Calculated properties

According to r²SCAN+rVV10, Cs$_2$PuAs$_2$O$_6$ (C2/m, no. 12) has a calculated E$_g$ (1L) of 1.19 eV, a calculated monolayer minimum same-spin direct bandgap of 1.22 eV and a calculated SOC-included band gap E$_g$ of the monolayer of 1.03 eV.
According to HSE06 hybrid DFT, SbSe2 (C2/m) has a calculated E$_g$ (1L) of 1.70 eV.
According to HSE06 hybrid DFT, Hf$_2$ZrS$_6$ (C2/m, no. 12) has a calculated E$_g$ (1L) of 2.06 eV.
According to r²SCAN+rVV10, PtV$_2$S$_6$ (C2/m, no. 12) has a calculated E$_g$ (1L) of 0.00 eV.
According to r²SCAN+rVV10, C$_{14}$H$_{14}$MnN$_2$O$_5$S$_2$ (C2/c, no. 15) has a calculated E$_g$ (1L) of 1.94 eV and a calculated monolayer minimum same-spin direct bandgap of 2.01 eV.
According to HSE06 hybrid DFT, Bi$_2$ZnF$_{12}$ (P$\bar{1}$, no. 2) has a calculated E$_g$ (1L) of 4.59 eV.
At the HSE06 hybrid DFT level, Tl$_2$FeCl$_2$F$_2$ (C2/m, no. 12) shows a calculated E$_g$ (1L) of 3.32 eV.
At the HSE06 hybrid DFT level, C$_{11}$H$_{10}$Cu$_2$I$_2$N$_2$S (P$\bar{1}$, no. 2) shows a calculated E$_g$ (1L) of 2.77 eV.